Within r2SCAN+rVV10, B5 Sb8 Sc3 (space group P3m1, No. 156) (remark: doubtful: it includes the strain energy of another functional's geometry) is found to have an E_form of 0.23 eV per atom.

As2 Ga3 Sb1 (space group I4̄m2, No. 119) was studied in PW91, where its E_form equals -0.27 eV per atom.

Ga5NP2As2 (space group R3m) was studied in GGA-PBE, where its E_form equals -0.22 eV per atom.

Within GGA-PBE, Sm2NiAsP (space group P63/mmc) is found to have an E_form of -1.27 eV per atom.